formula; functional; remark; n-type barrier height [eV]; p-type barrier height [eV]
Pd3Te2(010) (Cmcm) on ZnSiAs2(100) (I-42d); r2SCAN+rVV10 with HSE06 band edges; this method failed a lab check: a barrier's change between two metals on one substrate; 1.06; 0.63